With RPBE, we obtain for Sn_4/(2×1)-O/Mo(110) (θ_O = 0.5 ML, O at 3-fold hollow sites) (best structure from the search, no reaction with the substrate) (remark: the same calculation in r2SCAN+rVV10 missed its lab check; a larger cell may hold a lower, longer shape) a binding energy per atom against isolated adatoms (positive if bound) of -0.15 eV, an energy to detach one atom as an isolated adatom of -0.42 eV, a binding energy per atom against free atoms (positive if bound) of 2.66 eV and an energy to split into adsorbed clusters of 2 and 2 atoms of -0.52 eV.
With DFT-PBEsol, we obtain for a 4-atom indium cluster supported on monolayer SnS2 in the 1T phase (best structure from the search, no reaction with the substrate) (remark: the same calculation in r2SCAN+rVV10 missed its lab check) a binding energy per atom against isolated adatoms (positive if bound) of -0.17 eV, an energy to detach one atom as an isolated adatom of -0.25 eV, a binding energy per atom against free atoms (positive if bound) of 2.40 eV and an energy to split into adsorbed clusters of 2 and 2 atoms of -0.30 eV.
With LAK on r²SCAN geometries, we obtain for an H on metal at an O vacancy holding one H (charge -1; with two electrons trapped on metals) in amorphous multicomponent oxide with In, Ga and Zn cations in a mole ratio of 1:1:4 (remark: such values missed their lab check, which had only other elements; a learned potential made the glass; most sites may ionize in a larger cell; some sites include a lasting rearrangement of the glass; most sites are probably less stable than at charge +1) a size of the quadrupole coupling C_Q of ²H (mean over the 9 sites where it's bonded to 2 Zn) of 0.065 MHz and a size of the quadrupole coupling C_Q of ²H (mean over the 3 sites where it's bonded to 3 Zn) of 0.047 MHz.
With ωB97M-V//ωB97X-D3(BJ), we obtain for an intermediate of the gas-phase oxidative addition Ir(C2H4)Cp + CH4 → IrH(C2H4)(CH3)Cp (singlet, with both the old and the new bonds) (remark: not checked against measurements) an enthalpy at 298 K relative to the separated reactants of -32.6 kJ/mol.
With DFT (r2SCAN), we obtain for an In atom (bonded to 6 O at 2.04 to 2.61 Å) in amorphous multicomponent oxide with In, Ga and Zn cations in a mole ratio of 1:4:1 (defect-free quenched configuration #6) (remark: such values missed their lab check, which had only other elements; a learned potential made the glass) a quadrupole coupling C_Q of ¹¹⁵In of 239 MHz and a field-gradient asymmetry η of 0.80.
Calculations on an O atom (bonded to 1 H at 0.96 Å and 3 Hf at 2.22 to 2.33 Å; bonded to the added H; 6.0 Å into the amorphous HfO2 from the interface) at interstitial H (charge +1; 5.8 Å into the amorphous HfO2 from the interface) in a stack of amorphous HfO2 on monolayer WS2 with PBEsol ΔSCF on HSE06+D3(BJ) geometries (remark: atoms' shifts narrowly missed their lab check; one small model of the interface) yield a core-level O 1s binding-energy shift (relative to the mean line inside the amorphous HfO2 without the defect) of 1.75 eV, an initial-state part of the O 1s shift (relative to the mean line inside the amorphous HfO2 without the defect) of 1.05 eV and a final-state (screening) part of the O 1s shift (relative to the mean line inside the amorphous HfO2 without the defect) of 0.70 eV.
Calculations on HCOOH* on Ru(10-15) bearing 1.2 pre-adsorbed 1,3-cyclohexadiene (chd) molecules per nm² (1.69 nm² cell, chd: 1,3-cyclohexadiene) with r²SCAN+rVV10//rev-vdW-DF2 (remark: the same calculation in rev-vdW-DF2 missed its lab check on clean surfaces; an adsorbed state may be short-lived; the clean surface's cell may differ in width) yield a change in adsorption energy from the clean surface (positive if weaker) of 0.24 eV.
Calculations on O vacancy with added Cl near the amorphous ZrO2/amorphous Al2O3 interface (0.1 Å into the a-Al2O3 from interface 1) with DFT (r2SCAN) (remark: one site in one model; the glass itself may hold the carrier; the same calculation in HSE06 missed its lab check) yield a transition level above valence band of amorphous ZrO2 (+1/0) of 3.78 eV.
With r²SCAN ΔSCF on r²SCAN+rVV10 geometries, we obtain for a surface As atom (bonded to 3 Ga, and to Zr of the adsorbate; 0.1 Å below the adsorbate-free surface's top heavy atom) beside intact adsorbed ZrCp(NMe2)3 on clean (110) surface of GaAs (θ = 0.74 nm⁻²) (remark: its lab check passed, but had no case like this) a core-level As 3d5/2 binding-energy shift (relative to the substrate's own line) of -0.37 eV, an initial-state part of the As 3d5/2 shift (relative to the substrate's own line) of -0.49 eV and a final-state (screening) part of the As 3d5/2 shift (relative to the substrate's own line) of 0.12 eV.
Calculations on a Zn atom (bonded to 4 O; 3.75 Å from the defect) at an O vacancy with one H 3.4 Å away (charge -1; as H on metal; the missing O was bonded to 1 Ga and 3 Zn; the metals nearest to the vacant site are Zn at 1.5 Å, Ga at 1.6 Å, Zn at 2.8 Å, Zn at 3.3 Å and Zn at 3.4 Å) in amorphous In-Ga-Zn oxide (In:Ga:Zn = 1:1:2) with LAK on r²SCAN geometries (remark: such values missed their lab check; a learned potential made the glass; metals trap two of the electrons, and in HSE06 such forms are almost never as stable as charge +1) yield a quadrupole coupling C_Q of ⁶⁷Zn of 20.6 MHz.
With DFT-PBEsol, we obtain for a single Ga atom adsorbed on Au(100) (remark: the same calculation in r2SCAN+rVV10 missed its lab check on metal adatoms) an adsorption energy from the free atom (negative if bound) of -3.878 eV.
With r²SCAN-D4/SMD//B3LYP-D4 with no outer waters and a literature proton hydration energy, we obtain for the dissociation step [Ru(C2H3O2)2(H2O)4]⁺ = [Ru(C2H3O2)2(OH)(H2O)3] + H⁺ (aqueous) (ligand, in any protonation state: acetate) (remark: the same calculation in ωB97M-V/SMD missed its lab check; the method's mean absolute error on like measurements is 4.0 log units) a pKa at 25 °C of -0.2.
With hybrid DFT (HSE06), we obtain for a C vacancy with added H near the interface of SiO2 on the polar faces of 4H-SiC (3.8 Å into the 4H-SiC from interface 1, the Si face, (0001), of 4H-SiC against SiO2) (remark: one site in one model; the passivant doesn't stay bonded at the defect; this method missed its lab check) a transition level above valence band of 4H-SiC (0/-1) of 2.28 eV.
With r²SCAN ΔSCF on HSE06 geometries, we obtain for an O atom (bonded to 1 S at 1.67 Å and 2 Al at 1.93 to 1.99 Å; bonded to the added S; 0.1 Å into the amorphous InGa3Zn2O8 from the interface) at an O vacancy with added S (charge +2; 1.4 Å into the amorphous InGa3Zn2O8 from the interface) in a stack of amorphous Al2O3 on amorphous InGa3Zn2O8 (remark: atoms' shifts narrowly missed their lab check; one small model of the interface; includes a wider rearrangement of the stack; an unsure alignment; atoms move off their sites) a core-level O 1s binding-energy shift (relative to the same atom without the defect) of 2.67 eV.
With TASK on r²SCAN+rVV10 geometries, we obtain for a shorted FeCAP made of (111)-oriented Pca21 ZrO2 and Ru(0001) electrodes (6 cation planes thick, hcp Ru strained to fit the film, abrupt single-domain model, polarization counted from cubic fluorite, with 1 O added for each outermost cation at its top interface, polarized away from the top interface) (remark: not checked against measurements) a shift of the top interface's electron barrier from the stoichiometric interface's of 0.99 eV.
Calculations on a cadmium-on-indium substitution in cubic In2O3 (charge 0, spin 1/2, on the In site with 6 O at a mean 2.19 Å, about C2 symmetry, nucleus: In with 6 O at 2.13 to 2.20 Å, 4.14 Å from the atom with the most spin, mean of 2 alike) with DD-PBE0 on HSE06 geometries (remark: the isotropic part lacks core polarization) yield an isotropic ¹¹⁵In hyperfine coupling a of -27.0 MHz and an axial ¹¹⁵In hyperfine coupling b (A∥ = a + 2b) of -0.46 MHz.
Calculations on Hf-site Ge near the a-HfO2/a-InGaZn4O7 interface (1.1 Å into the amorphous HfO2 from interface 1, at a site bonded to 5 O, Fermi level at the VBM of amorphous InGaZn4O7, against Ge and hcp Hf) with DFT (r2SCAN) (remark: one site in one model; includes a wider rearrangement of the stack; not checked against measurements) yield a formation energy (charge +2) of 4.91 eV and a formation energy (charge 0) of 5.33 eV.
Calculations on a silicon-on-gallium substitution complexed with a vacant phosphorus site in zinc-blende GaP [F-43m] (charge +1, spin 1/2, about Cs symmetry, nucleus: Ga with 4 P at 2.36 to 2.37 Å, 7.66 Å from the atom with the most spin, mean of 2 alike) with hybrid DFT (HSE06) (remark: this charge is never the stable one; the isotropic part lacks core polarization) yield a principal ⁶⁹Ga hyperfine value (smallest in size) of 32.4 MHz, a principal ⁶⁹Ga hyperfine value (middle in size) of 33.1 MHz and a principal ⁶⁹Ga hyperfine value (largest in size) of 40.9 MHz.
Calculations on an interstitial gold atom in ordered InAs0.25P0.75 [P-43m] (ordered structure, atoms exchanged with the bulk elements) with rev-vdW-DF2 with HSE06 band edges (remark: a lower state may be missing; not checked against measurements) yield a formation energy with Fermi level in mid gap of 1.67 eV and a most stable charge with Fermi level in mid gap of 1 e.
With RPBE, we obtain for grain-boundary diffusion of O along the (11-21)[1-100] symmetric tilt boundary of hcp Ti (remark: the same calculation in r2SCAN missed its lab check) an energy of the substitutional O above the most stable state of O there of 1.98 eV and an energy of the interstitial O above the most stable state of O there of 0.00 eV.
With LAK on r²SCAN geometries, we obtain for an O atom (bonded to 3 Ga; 3.39 Å from the defect) at interstitial H (charge -1; as H on metal; nearest metals In at 1.7 Å, In at 3.0 Å, Ga at 3.1 Å, Ga at 3.3 Å and Ga at 3.6 Å) in amorphous multicomponent oxide with In, Ga and Zn cations in a mole ratio of 2:3:1 (remark: such values missed their lab check; a learned potential made the glass; usually not the lowest form at this charge) a quadrupole coupling C_Q of ¹⁷O of 4.67 MHz.
With DFT (r2SCAN), we obtain for an In atom (with a share of the trapped electrons; neighbours O at 2.12, 2.23, 2.36 and 2.39 Å; nearest metal Zn at 2.63 Å; 1.79 Å from the defect) at an O vacancy with one H 4.1 Å away (charge -1; as H on metal; the missing O was bonded to 2 In and 2 Zn; the metals nearest to the vacant site are Zn at 1.6 Å, In at 1.8 Å, In at 2.5 Å, In at 3.1 Å and Zn at 3.3 Å) in amorphous In-Zn oxide (In:Zn = 1:1) (remark: a learned potential made the glass; metals trap two of the electrons, and in HSE06 such forms are almost never as stable as charge +1) a gain of s electrons in the atom's sphere (relative to the same atom without the defect) of 0.17.
Calculations on Sn_4 cluster adsorbed on Pt(111) (unreacted adsorbed state) with RPBE (remark: the same calculation in r2SCAN+rVV10 missed its lab check) yield an energy of the heaped or upright form less the flat-lying form of 2.15 eV.
Calculations on an O vacancy with added H near the interface of amorphous Al2O3 on β-Ga2O3(-201) (6.0 Å deep, β-Ga2O3 side of interface 1) with HISS (remark: one site in one model; the passivant doesn't stay bonded at the defect; its depth differs with its charge; not checked against measurements) yield a passivation reaction energy (negative if exothermic) exchanging atoms with H2 molecules (Fermi level at mid-gap of β-Ga2O3) of -0.62 eV.
With B2GP-PLYP-D3(BJ)//ωB97X-D3(BJ), we obtain for the gas-phase dissociative ionization e⁻ + BMe2Ph → BMe2⁺ + Ph + 2 e⁻ (remark: not checked against measurements) a thermochemical threshold energy at 0 K of 10.97 eV.
With r²SCAN with a full core hole, we obtain for an O atom (neighbours Ga at 1.83 Å (which has 4 O), Ga at 2.04 Å (5 O), Ga at 2.06 Å (5 O), Ga at 2.10 Å (5 O)) in a-InGaO (In:Ga = 1:2) (sample 8, generated by quenching, no defect introduced, smeared by 1 eV, energy axis anchored to the peak position measured for ZnO) (remark: not checked against measurements; a learned potential made the glass) a peak cross-section of the O K-edge absorption (1st of 2 peaks) of 1.24 Mb and a peak cross-section of the O K-edge absorption (2nd of 2 peaks) of 0.85 Mb.
Calculations on gaseous HCO (name: formyl radical) with binary-encounter-Bethe (BEB) theory on G0W0 levels//ωB97X-D3(BJ) (remark: not checked against measurements) yield a total electron-impact ionization cross section at 10 eV of 0.0292 Å², a total electron-impact ionization cross section at 12 eV of 0.146 Å², a total electron-impact ionization cross section at 15 eV of 0.318 Å², a total electron-impact ionization cross section at 20 eV of 0.900 Å², a total electron-impact ionization cross section at 30 eV of 2.05 Å² and a total electron-impact ionization cross section at 50 eV of 3.15 Å².
With rev-vdW-DF2, we obtain for Nb(CH3)3Cl2 on Si-terminated NbSi2(10-12) with 7.8 Cl atoms per nm² preadsorbed (surface cell area 1.53 nm²) (remark: the surface itself rearranges; an adsorbed state may be short-lived; the layer has a lower arrangement that the search missed) a net Bader charge on the adsorbate of 0.01 e, a work function change on adsorption of -0.09 eV and a highest harmonic wavenumber of the adsorbate of 3045 cm-1.
With r²SCAN+rVV10, we obtain for initially bare Si(111), with adatoms and rest atoms (2×2), after adsorbing 3.9 F per nm² (1.53 nm² cell) (remark: this method missed its lab check on level shifts) a shift of the vacuum level from the unmodified surface (against the potential deep in the slab) of 0.66 eV.
With rev-vdW-DF2, we obtain for an ordered monolayer of the carboxylic acid C7H6O2 (R-COOH → RCOO* + ½ H2, R = phenyl) on bare (110) surface of RuAl (3.19 × 10¹⁴ molecules/cm², 2 per cell) (remark: this kind of calculation missed its lab check; r2SCAN+rVV10's magnetism here may be an artefact; a carboxylate has bent over, and binds through its carbon too; a ring has leant over, and binds through its carbons) a monolayer thickness (from the uncoated surface's top atom to the molecules', not counting H) of 4.9 Å.
With DFT (r2SCAN), we obtain for O at the grain boundary of a Σ13 (510)[001] symmetric tilt bicrystal of bcc W (interstitial solute, 3.91×10¹⁴ atoms/cm²) a shortest O-W distance of 2.02 Å, a Bader charge of the O solute of -1.27 e and an expansion normal to the boundary, relative to the clean one of 0.17 Å.
Calculations on the reaction Ge-O + NH3 → Ge-NH2 + H-O of one molecule with one Ge-O bond in a-GeO2 (product structure from scission of a representative 1.77 Å bond in a 113° Ge–O–Ge bridge, target Ge originally bound to 4 O, departing O to 2 Ge) with r²SCAN+rVV10 (remark: a learned potential made the glass; other bonds change too; the attacked bond doesn't fully break) yield a Bader charge of the attacked Ge of 2.48 e, a Bader charge of the leaving O of -1.29 e, a Bader charge of the molecule's N of -1.36 e and a Bader charge of the transferred H of 0.67 e.